First-principles data

Formula; Space group; System; Functional; Remark; Result
Mo3ReS8; No. 187; -4.5% uniaxial strain along [1-100]; PBE+D3(BJ); -; "density of electronic states g(E) within roughly 0.4 eV on either side of the Fermi level 0.234 states/eV per atom; strain energy Es 22.17 meV atom⁻¹; axial stress under uniaxial loading (tensile positive) -9.648 GPa"
simple cubic Sn; -; -; optB86b-vdW; doubtful; density of electronic states g(E) within roughly 0.4 eV on either side of the Fermi level 0.570 states/eV per atom
Pb3Si3C4Ge2; P3m1; -3% uniaxial strain along [1-100]; DFT-LDA; -; density of electronic states g(E) within roughly 0.4 eV on either side of the Fermi level 0.189 states/eV per atom
CsW2N6; No. 227; at 7.5 GPa; GGA-PBE; -; density of electronic states g(E) within roughly 0.4 eV on either side of the Fermi level 0.947 states/eV per atom
TaIr3O8; No. 65; -; GGA-PBEsol; -; density of electronic states g(E) within roughly 0.4 eV on either side of the Fermi level 0.345 states/eV per atom
CSi5; P-6m2; -; r²SCAN; -; density of electronic states g(E) within roughly 0.4 eV on either side of the Fermi level 0.104 states/eV per atom
TaSiCSn; P3m1; -; r²SCAN; -; density of electronic states g(E) within roughly 0.4 eV on either side of the Fermi level 0.654 states/eV per atom
AuCo9In2; No. 65; at 6 GPa; GGA-PBE; -; "density of electronic states g(E) within roughly 0.4 eV on either side of the Fermi level 1.423 states/eV per atom; degree of spin polarisation around EF -76.68 %; maximum atom-resolved spin moment 1.590 μB"
MnIr2NiAl4; No. 65; -; RPBE; -; "density of electronic states g(E) within roughly 0.4 eV on either side of the Fermi level 0.436 states/eV per atom; degree of spin polarisation around EF -34.06 %; maximum atom-resolved spin moment 1.242 μB"
TaWSe4; C2/m; +3% biaxial strain in the (100) plane; PBE+D3(BJ); doubtful; density of electronic states g(E) within roughly 0.4 eV on either side of the Fermi level 0.451 states/eV per atom
Hf2VRh; No. 141; -; LAK; -; density of electronic states g(E) within roughly 0.4 eV on either side of the Fermi level 0.896 states/eV per atom
W2MoVS8; No. 25; -; DFT-LDA; -; density of electronic states g(E) within roughly 0.4 eV on either side of the Fermi level 0.244 states/eV per atom